1. the reaction Rh(hfac)(CO)2* → Rh(hfac)(CO)* + CO* on Rh(211) precovered with 11.2 B per nm², 1.78 nm² cell, hfac: hexafluoroacetylacetonate: rev-vdW-DF2 Rh-C distance in the transition state (breaking bond) 2.69 Å, magnitude of the transition state's imaginary frequency (rigid slab) 118 cm-1, net Bader charge on the adsorbate in the transition state -0.86 e, zero-point correction to the forward barrier -0.01 eV
2. elementary step Rh(C₂H₄)₂* → Rh(C₂H₄)* + C₂H₄* on RhAl(110) (Al/Rh termination) precovered with 5.9 AlCl per nm², 1.01 nm² cell: rev-vdW-DF2 (remark: the barrier may be too high, as the path starts above the reactants' lowest state; the layer rearranges into a higher form than its reference, and a lower one may exist; the barrier may be too low, as DFT didn't follow the whole path) Rh-C distance in the transition state (breaking bond) 2.87 Å, magnitude of the transition state's imaginary frequency (rigid slab) 21 cm-1, net Bader charge on the adsorbate in the transition state -1.00 e, zero-point correction to the forward barrier -0.05 eV